Calculated properties

CH3CHCHC(CH3)O adsorbed on Al-terminated θ-CuAl2(001) by detailed balance with unit sticking on rev-vdW-DF2 (remark: this method missed its lab check on binding energies) -> log10 of the desorption rate constant in s⁻¹ (200 °C) -5.7, log10 of the desorption rate constant in s⁻¹ (300 °C) -1.4, log10 of the desorption rate constant in s⁻¹ (400 °C) 1.6
[Sn(NO3)(H2O)3]+ in water, roughly square pyramidal, singlet, ligand bound by 2 O; ligand, in any protonation state: nitrate by B3LYP-D4/C-PCM with no outer waters -> highest harmonic wavenumber 3813 cm-1